## reaction Ir(acac)3(g) + 3/2 BH3(g) → Ir(s) + 3/2 BH2OC(CH3)(CHC(CH3)(O))(g) + 3/2 Hacac(g), Hacac: acetylacetone (enol), acac: acetylacetonate
r2SCAN+rVV10//rev-vdW-DF2 results
remark: this method missed its lab check, putting depositions too far uphill
electronic reaction energy: -3.90 eV
reaction free energy with each gas at 1 bar (200 °C): -4.41 eV
reaction free energy with each gas at 1 bar (300 °C): -4.53 eV
reaction free energy with each gas at 1 bar (400 °C): -4.65 eV

## gas-to-solid reaction forming one MoSi2(s) from Mo(CO)6(g) and 2 SiH2I2(g), with 6 CO(g) and 4 HI(g) as by-products
optB88-vdW//rev-vdW-DF2 results
remark: this method missed its lab check, putting depositions too far uphill
electronic reaction energy: 6.42 eV
reaction free energy with each gas at 1 bar (200 °C): 1.48 eV
reaction free energy with each gas at 1 bar (300 °C): 0.55 eV
reaction free energy with each gas at 1 bar (400 °C): -0.37 eV

## reaction Mo(N(CH3)2)4(g) + 2 Si2H6(g) → Mo(s) + 4 SiH3N(CH3)2(g)
optB88-vdW//rev-vdW-DF2 results
remark: this method missed its lab check, putting depositions too far uphill
electronic reaction energy: -2.78 eV
reaction free energy with each gas at 1 bar (200 °C): -3.49 eV
reaction free energy with each gas at 1 bar (300 °C): -3.64 eV
reaction free energy with each gas at 1 bar (400 °C): -3.79 eV

## reaction RhH(PF3)4(g) + 1/2 Si2H6(g) → RhSi(s) + 4 PF3(g) + 2 H2(g)
rev-vdW-DF2 results
remark: this method missed its lab check, putting depositions too far uphill
electronic reaction energy: 0.04 eV
reaction free energy with each gas at 1 bar (200 °C): -3.27 eV
reaction free energy with each gas at 1 bar (300 °C): -3.88 eV
reaction free energy with each gas at 1 bar (400 °C): -4.50 eV

## the reaction 2 RuSi(s) + SiH4(g) → Ru2Si3(s) + 2 H2(g)
r2SCAN+rVV10//rev-vdW-DF2 results
remark: not checked against measurements
electronic reaction energy: -0.67 eV
reaction free energy with each gas at 1 bar (200 °C): -1.16 eV
reaction free energy with each gas at 1 bar (300 °C): -1.25 eV
reaction free energy with each gas at 1 bar (400 °C): -1.34 eV

## reaction Ru(tmm)(CO)3(g) + 11/2 O2(g) → Ru(s) + 7 CO2(g) + 3 H2(g), tmm: trimethylenemethane
optB88-vdW//rev-vdW-DF2 results
remark: this method missed its lab check, putting depositions too far uphill
electronic reaction energy: -23.07 eV
reaction free energy with each gas at 1 bar (200 °C): -25.13 eV
reaction free energy with each gas at 1 bar (300 °C): -25.48 eV
reaction free energy with each gas at 1 bar (400 °C): -25.84 eV

## reaction Co(iPr-dad)2(g) + Si2Cl6(g) → CoSi(s) + 4 CH3CHCH2(g) + SiCl2(g) + 4 HCN(g) + 4 HCl(g), iPr-dad: 1,4-diisopropyl-1,4-diazabutadiene
optB88-vdW//rev-vdW-DF2 results
remark: this method missed its lab check, putting depositions too far uphill
electronic reaction energy: 11.47 eV
reaction free energy with each gas at 1 bar (200 °C): 1.74 eV
reaction free energy with each gas at 1 bar (300 °C): -0.05 eV
reaction free energy with each gas at 1 bar (400 °C): -1.83 eV

## the reaction 1/4 Mo(s) + MoO2F2(g) → 3/4 MoO2(s) + 1/2 MoOF4(g)
RPBE//rev-vdW-DF2 results
remark: this method missed its lab check, putting depositions too far uphill
electronic reaction energy: -0.26 eV
reaction free energy with each gas at 1 bar (200 °C): 0.34 eV
reaction free energy with each gas at 1 bar (300 °C): 0.46 eV
reaction free energy with each gas at 1 bar (400 °C): 0.58 eV

## reaction 15/4 [AlH(CH3)2]2(g) + TiI4(g) → Al3Ti(s) + 4 Al(CH3)2I(g) + 1/2 AlH2(CH3)(g) + 13/2 CH4(g)
optB88-vdW//rev-vdW-DF2 results
remark: this method missed its lab check, putting depositions too far uphill
electronic reaction energy: -2.08 eV
reaction free energy with each gas at 1 bar (200 °C): -5.53 eV
reaction free energy with each gas at 1 bar (300 °C): -6.29 eV
reaction free energy with each gas at 1 bar (400 °C): -7.04 eV

## reaction [NiCl2]2(g) + 8/7 SiH3CH3(g) → Ni2Si(s) + 1/7 SiCl4(g) + 8/7 CH3(g) + 24/7 HCl(g)
r2SCAN+rVV10//rev-vdW-DF2 results
remark: this method missed its lab check, putting depositions too far uphill
electronic reaction energy: -0.91 eV
reaction free energy with each gas at 1 bar (200 °C): -2.31 eV
reaction free energy with each gas at 1 bar (300 °C): -2.57 eV
reaction free energy with each gas at 1 bar (400 °C): -2.83 eV

## formation of solid NiSi2 from gaseous Ni(CH2CHCH2)2 and Si2H6 with release of 3 C2H2(g) and 5 H2(g)
optB88-vdW//rev-vdW-DF2 results
remark: this method missed its lab check, putting depositions too far uphill
electronic reaction energy: 4.78 eV
reaction free energy with each gas at 1 bar (200 °C): 0.44 eV
reaction free energy with each gas at 1 bar (300 °C): -0.32 eV
reaction free energy with each gas at 1 bar (400 °C): -1.09 eV

## reaction Rh(CH2CHCH2)(CO)2(g) + 1/4 N2H4(g) → Rh(s) + CH3CHCH2(g) + 2 CO(g) + 1/4 N2(g)
optB88-vdW//rev-vdW-DF2 results
remark: this method missed its lab check, putting depositions too far uphill
electronic reaction energy: 0.54 eV
reaction free energy with each gas at 1 bar (200 °C): -0.95 eV
reaction free energy with each gas at 1 bar (300 °C): -1.23 eV
reaction free energy with each gas at 1 bar (400 °C): -1.50 eV